[HSE06@PBE] WMo3Te8 in Pmm2, (010) in-plane biaxial strain of -2%: calculated bandgap energy = 1.09 eV
[HSE06@PBE] MgHfSi2O7 in C2, +2.4% biaxial strain in the (010) plane: calculated bandgap energy = 6.53 eV